First-principles data

intermediate of the gas-phase protolysis Pt(CH3)2CpI + HI → Pt(CH3)CpI2 + CH4, spin multiplicity 1, reacting bonds limited to the existing Pt-C and the new H-C by ωB97X-D3(BJ) → Pt-C distance (bond that the reaction breaks) 2.51 Å, Pt-C Mayer bond order (bond that the reaction breaks) 0.36, H-I distance (bond that the reaction breaks) 2.83 Å, H-I Mayer bond order (bond that the reaction breaks) 0.12, Pt-I distance (bond that the reaction forms) 3.92 Å, Pt-I Mayer bond order (bond that the reaction forms) 0.14
α-quartz SiO2(0001) with 9.7 geminal silanols per nm², etch step (*O)2SiF2 + ClF3(g) → (*O)SiF3 + *OClF2 (ClF3 breaking the Si-O back bond), 1.44 nm² cell by r2SCAN+rVV10 (remark: charges from the smooth valence density) → total Bader charge of the atoms that came from the gas (with the products adsorbed) -0.65 e
pristine monoclinic HfO2(001), surface O atom (bonded to 2 Hf; 0.2 Å below the adsorbate-free surface's top heavy atom) beside reacted SiCl4 (split into Cl3Si (on Hf and O) and Cl (on Hf)), at a coverage of 0.95/nm² by r2SCAN ΔSCF on r2SCAN+rVV10 geometries (remark: its lab check passed, but had no case like this; the surface is metastable, as it has a lower form; includes a rearrangement of the slab; other products may be lower) → core-level O 1s binding energy (from the vacuum level of the adsorbate-free surface, calibrated to one measured line) 535.02 eV, core-level O 1s binding-energy shift (relative to the substrate's own line) -1.03 eV, initial-state part of the O 1s shift (relative to the substrate's own line) -1.03 eV, final-state (screening) part of the O 1s shift (relative to the substrate's own line) 0.00 eV
monoclinic ZrO2 (space group P2_1/c, monoclinic), Au on the Zr site (AuZr), charge 0, spin 1/2, about C1 symmetry, nucleus: Au with 4 O at 1.94 to 2.01 Å, part of the defect, 3.03 Å from the atom with the most spin by HSE06 (remark: this charge is never the stable one) → net spin on the atom (in its Voronoi cell) 0.009 electrons, net p spin on the atom (in its PAW sphere) -0.001 electrons, net d spin on the atom (in its PAW sphere) 0.009 electrons
CH3OH adsorbed on Si/Ti-terminated C54-TiSi2(131) (axes a < b < c) by detailed balance with unit sticking on optB88-vdW//rev-vdW-DF2 (remark: the same calculation in rev-vdW-DF2 missed its lab check on binding energies) → log10 of the desorption rate constant in s⁻¹ (200 °C) 2.3, log10 of the desorption rate constant in s⁻¹ (300 °C) 4.6, log10 of the desorption rate constant in s⁻¹ (400 °C) 6.2
InGaZnO4 (space group R3m) with 4% Sb substitution on the Zn sublattice (4.9×10²⁰ cm⁻³), gallium and zinc occupying different crystal layers, neutral dopant superlattice, r2SCAN cell parameters of the undoped host, site symmetry m (Cs), SOC excluded by TASK on r2SCAN geometries (remark: not checked against measurements) → Fermi level above the conduction band edge (undoped host with as many electrons in rigid bands) 0.714 eV, density of states at the Fermi level (undoped host with as many electrons in rigid bands) 1.2e+21 per eV per cm³
w-AlN, Ir on the Al site (IrAl), charge +1, spin 1/2, about C1 symmetry, nucleus: Al with 4 N at 1.88 to 1.89 Å, 3.23 Å from the atom with the most spin by DD-PBE0 on HSE06 geometries (remark: the isotropic part lacks core polarization) → isotropic ²⁷Al hyperfine coupling a 22.4 MHz, axial ²⁷Al hyperfine coupling b (A∥ = a + 2b) 2.10 MHz
pristine Rh(111), band of the skeletal bend at C bonded to Ni, O and Rh (mixed with the skeletal bend at Ni bonded to three C and three Rh; skeletal bend at Rh bonded to C, Ni and 9 Rh; the higher in wavenumber of 2 such; 3 modes per cell) at the reacting site after the step Ni(CO)4 → Ni(CO)3* + CO*, 1.0 nm² surface cell by rev-vdW-DF2 (remark: such values missed their lab check in r2SCAN+rVV10; the product may have lower forms) → harmonic wavenumber (intensity-weighted mean) 385 cm-1